Computed values

| Formula | Symmetry | Functional | Result |
|---|---|---|---|
| K2CeMgTe4 | P2/m | r2SCAN+rVV10 | nearest neighbours (Mg–Te) 3.02 Å; nearest neighbours (Ce–Te) 3.06 Å; nearest neighbours (K–Te) 3.45 Å |
| PaFe₂F₁₁ | Ibam | r2SCAN+U | nearest neighbours (Fe–F) 1.93 Å; nearest neighbours (Pa–F) 2.19 Å |
| C₁₆H₁₆ClMnN₂O₃ | P2₁ | r2SCAN+rVV10 | nearest neighbours (H–O) 0.97 Å; nearest neighbours (H–C) 1.08 Å; nearest neighbours (N–C) 1.29 Å; nearest neighbours (C–O) 1.31 Å; nearest neighbours (C–C) 1.38 Å; nearest neighbours (Mn–O) 1.90 Å |
| Sr2ZrVO6 | Pnma | r2SCAN+U | nearest neighbours (V–O) 1.85 Å; nearest neighbours (Zr–O) 2.03 Å; nearest neighbours (Sr–O) 2.76 Å |
| RhIn₁₀S₁₀ | Pbam | r2SCAN+rVV10 | nearest neighbours (In–S) 2.41 Å; nearest neighbours (In–Rh) 2.55 Å |
| CaUF6 | Fm-3m | r2SCAN+U | nearest neighbours (U–F) 2.19 Å; nearest neighbours (Ca–F) 2.25 Å |
| RuCoSr₂O₆ | C2/m | r2SCAN+U | nearest neighbours (Co–O) 1.87 Å; nearest neighbours (Ru–O) 1.94 Å; nearest neighbours (Sr–O) 2.60 Å |
| Ca2Rh5ZnSi2 | P4/mbm | r2SCAN meta-GGA | nearest neighbours (Rh–Si) 2.35 Å; nearest neighbours (Rh–Zn) 2.69 Å; nearest neighbours (Ca–Si) 2.80 Å |
| CaBiCrO5 | P21/c | r2SCAN+U | nearest neighbours (Cr–O) 1.68 Å; nearest neighbours (Bi–O) 2.12 Å; nearest neighbours (Ca–O) 2.30 Å |
| NpSnCl6 | R-3 | r2SCAN+U | nearest neighbours (Np–Cl) 2.62 Å; nearest neighbours (Sn–Cl) 2.84 Å |
| MnTeCl6 | C2/m | r2SCAN+U+rVV10 | nearest neighbours (Mn–Cl) 2.56 Å; nearest neighbours (Te–Cl) 2.56 Å |
| Na6CaBr8 | Fm-3m | r2SCAN+rVV10 | nearest neighbours (Ca–Br) 2.88 Å; nearest neighbours (Na–Br) 2.95 Å |
| CoZnGe₂O₆ | P2₁/c | r2SCAN+U | nearest neighbours (Ge–O) 1.72 Å; nearest neighbours (Zn–O) 1.96 Å; nearest neighbours (Co–O) 2.07 Å |
| InAgBa₂Te₅ | Cmc2₁ | r2SCAN+rVV10 | nearest neighbours (Ag–Te) 2.76 Å; nearest neighbours (In–Te) 2.77 Å; nearest neighbours (Ba–Te) 3.45 Å |
| Pt₂NiS₄ | Fd-3m | r2SCAN meta-GGA | nearest neighbours (Ni–S) 2.20 Å; nearest neighbours (Pt–S) 2.40 Å |
| AgGa8Al2 | P4/mmm | r2SCAN meta-GGA | nearest neighbours (Ag–Ga) 2.75 Å; nearest neighbours (Ga–Al) 2.83 Å; nearest neighbours (Ga–Ga) 2.83 Å |
| Ti2Zn3Ga | Pmm2 | r2SCAN meta-GGA | nearest neighbours (Zn–Zn) 2.41 Å; nearest neighbours (Zn–Ga) 2.45 Å; nearest neighbours (Ti–Ga) 2.82 Å; nearest neighbours (Ti–Zn) 2.82 Å |
| La2Ni3IrGe4 | P4mm | r2SCAN meta-GGA | nearest neighbours (Ni–Ge) 2.42 Å; nearest neighbours (Ir–Ge) 2.50 Å; nearest neighbours (La–Ge) 3.17 Å; nearest neighbours (La–Ni) 3.20 Å |
| PmPr₄Ce₃N₈ | R-3m | r2SCAN meta-GGA | nearest neighbours (Ce–N) 2.52 Å; nearest neighbours (Pm–N) 2.55 Å; nearest neighbours (Pr–N) 2.59 Å |
| BaSr3Cu2Co2O12 | Cmm2 | r2SCAN+U | nearest neighbours (Co–O) 1.81 Å; nearest neighbours (Cu–O) 1.90 Å; nearest neighbours (Sr–O) 2.64 Å; nearest neighbours (Ba–O) 2.71 Å |
| Li3Er3SnS8 | R-3m | r2SCAN meta-GGA | nearest neighbours (Sn–S) 2.58 Å; nearest neighbours (Er–S) 2.68 Å; nearest neighbours (Li–S) 2.69 Å |
| PbTeS₃ | Pnma | r2SCAN+rVV10 | nearest neighbours (Te–S) 2.45 Å; nearest neighbours (Pb–S) 2.87 Å |
| SbAs₃ | R-3m | r2SCAN+rVV10 | nearest neighbours (As–As) 2.50 Å; nearest neighbours (Sb–As) 2.73 Å |
| MoNb₄Zr | C2/m | r2SCAN meta-GGA | nearest neighbours (Nb–Mo) 2.78 Å; nearest neighbours (Nb–Nb) 2.80 Å; nearest neighbours (Zr–Mo) 2.80 Å |
| Pd4PtCu5 | P4/mmm | r2SCAN meta-GGA | nearest neighbours (Pd–Cu) 2.58 Å; nearest neighbours (Pt–Cu) 2.59 Å |
| PaNaKTe₃ | P2₁/m | r2SCAN+rVV10 | nearest neighbours (Pa–Te) 2.95 Å; nearest neighbours (Na–Te) 3.16 Å; nearest neighbours (K–Te) 3.39 Å |
| Ca₈N₄S | F-43m | r2SCAN meta-GGA | nearest neighbours (Ca–N) 2.46 Å; nearest neighbours (Ca–S) 2.64 Å |
| KBrCl2 | P21/c | r2SCAN+rVV10 | nearest neighbours (Br–Cl) 2.40 Å; nearest neighbours (K–Cl) 3.06 Å |
| Ba2AgGa3 | Fmmm | r2SCAN meta-GGA | nearest neighbours (Ga–Ga) 2.49 Å; nearest neighbours (Ag–Ga) 2.70 Å; nearest neighbours (Ba–Ag) 3.50 Å |
| SrRhSn4 | Cmcm | r2SCAN meta-GGA | nearest neighbours (Rh–Sn) 2.60 Å; nearest neighbours (Sn–Sn) 3.10 Å; nearest neighbours (Sr–Sn) 3.33 Å |
| GaMgCa | P-62m | r2SCAN meta-GGA | nearest neighbours (Mg–Ga) 2.84 Å; nearest neighbours (Ca–Ga) 3.15 Å |
| Pd₂Gd₅O₁₂ | C2/m | r2SCAN meta-GGA | nearest neighbours (Pd–O) 1.97 Å; nearest neighbours (Gd–O) 2.30 Å |